First-principles data

At the DFT (r2SCAN) level, O-site P (P_{O}) (next to 1 W) in Bi₆WO₁₂ (space group R3̄) (on 1 of 24 sublattice sites) shows a net spin moment of the cell of 1 μB and a largest spin moment on one atom of 0.483 μB. According to DFT (PBEsol), Ba-site Sc (Sc_{Ba}) in tetragonal BaO₂ (space group I4/mmm) (with 8.33% scandium) has a net spin moment of the cell of 1 μB and a largest spin moment on one atom of 0.542 μB.